crystal	symmetry	functional	result
YRhGa3Ge	I4/mmm, #139	r²SCAN	lowest plasma frequency of any direction 3.63 eV; highest plasma frequency of any direction 4.65 eV; plasma frequency along a 4.65 eV; plasma frequency along b 4.65 eV; plasma frequency along c 3.63 eV; root-mean-square Fermi velocity 5.96 10⁵ m/s
Ta3C2	R-3m, #166	r²SCAN	lowest plasma frequency of any direction 4.50 eV; highest plasma frequency of any direction 6.56 eV; plasma frequency along a 4.50 eV; plasma frequency along b 4.50 eV; plasma frequency along c 6.56 eV; root-mean-square Fermi velocity 7.42 10⁵ m/s
Ti3GeN2	P63/mmc	r²SCAN	lowest plasma frequency of any direction 3.44 eV; highest plasma frequency of any direction 3.67 eV; plasma frequency along a 3.67 eV; plasma frequency along b 3.67 eV; plasma frequency along c 3.44 eV; root-mean-square Fermi velocity 3.68 10⁵ m/s
Sr3Ge2N2	P21/m, #11	r²SCAN	lowest plasma frequency of any direction 0.49 eV; highest plasma frequency of any direction 3.89 eV; plasma frequency along a 0.52 eV; plasma frequency along b 3.89 eV; plasma frequency along c 0.61 eV; root-mean-square Fermi velocity 5.43 10⁵ m/s
MnCoGa	I4mm, #107	r²SCAN	lowest plasma frequency of any direction 5.75 eV; highest plasma frequency of any direction 5.96 eV; plasma frequency along a 5.75 eV; plasma frequency along b 5.75 eV; plasma frequency along c 5.96 eV; root-mean-square Fermi velocity 9.93 10⁵ m/s
Ba2Ta5O9	P4/mmm, #123	r²SCAN	lowest plasma frequency of any direction 0.99 eV; highest plasma frequency of any direction 3.83 eV; plasma frequency along a 3.83 eV; plasma frequency along b 3.83 eV; plasma frequency along c 0.99 eV; root-mean-square Fermi velocity 6.34 10⁵ m/s
FeAlSi	P4mm, #99	r²SCAN	lowest plasma frequency of any direction 3.37 eV; highest plasma frequency of any direction 3.86 eV; plasma frequency along a 3.86 eV; plasma frequency along b 3.86 eV; plasma frequency along c 3.37 eV; root-mean-square Fermi velocity 4.57 10⁵ m/s
Ti2Mn	I4/mmm	r²SCAN	lowest plasma frequency of any direction 3.34 eV; highest plasma frequency of any direction 3.71 eV; plasma frequency along a 3.71 eV; plasma frequency along b 3.71 eV; plasma frequency along c 3.34 eV; root-mean-square Fermi velocity 3.25 10⁵ m/s
Ti2GeN	P63/mmc	r²SCAN	lowest plasma frequency of any direction 3.42 eV; highest plasma frequency of any direction 5.87 eV; plasma frequency along a 5.87 eV; plasma frequency along b 5.87 eV; plasma frequency along c 3.42 eV; root-mean-square Fermi velocity 5.16 10⁵ m/s
Zr2CN	R-3m, #166	r²SCAN	lowest plasma frequency of any direction 5.95 eV; highest plasma frequency of any direction 6.25 eV; root-mean-square Fermi velocity 8.29 10⁵ m/s; resistivity times mean free path 11.4 10⁻¹⁶ Ω m²; resistivity times mean free path, along the best axis 10.7 10⁻¹⁶ Ω m²; resistivity times mean free path, along the worst axis 11.8 10⁻¹⁶ Ω m²
Sb4AsSe7	P-3m1	r²SCAN	lowest plasma frequency of any direction 1.42 eV; highest plasma frequency of any direction 2.50 eV; plasma frequency along a 2.50 eV; plasma frequency along b 2.50 eV; plasma frequency along c 1.42 eV; root-mean-square Fermi velocity 4.05 10⁵ m/s
La2GaAs	Cmcm, #63	r²SCAN	lowest plasma frequency of any direction 0.59 eV; highest plasma frequency of any direction 2.75 eV; plasma frequency along a 2.45 eV; plasma frequency along b 0.59 eV; plasma frequency along c 2.75 eV; root-mean-square Fermi velocity 3.34 10⁵ m/s